Simulation summary

We ran ωB97X-D3(BJ) on gaseous NCl2⁺ (singlet, cation of: nitrogen dichloride) and found that its N-Cl distance (center to ligand) is 1.591 Å and its Cl-N-Cl angle is 117 degrees.